Formula, Symmetry, Functional, σSH (r2SCAN) [ħ/e S/cm], Collinear spin Hall conductivity from r2SCAN with spins parallel to the spin current [ħ/e S/cm]
HfTa3C4, "Pm-3m, No. 221", "r²SCAN, intrinsic part, bands filled at 300 K", -272, 0
CaTl2, P63/mmc, "r²SCAN, intrinsic part, bands filled at 300 K", 301, 213
Bi4Pt4O13, "F-43m, No. 216", "r²SCAN, intrinsic part, bands filled at 300 K", 28, 0
CaSc3Ge4Te4, "P4mm, No. 99", "r²SCAN, intrinsic part, bands filled at 300 K", -75, 433
Ta3Mo3N4, "Cm, No. 8", "r²SCAN, intrinsic part, bands filled at 300 K", -42, 145
BiSnTe, "P-3m1, No. 164", "r²SCAN, intrinsic part, bands filled at 300 K", 507, 111
LiCu3Bi8Te2, R3m, "r²SCAN, intrinsic part, bands filled at 300 K", 425, 571
Hf2WTe2, "I4/mmm, No. 139", "r²SCAN, intrinsic part, bands filled at 300 K", -379, 262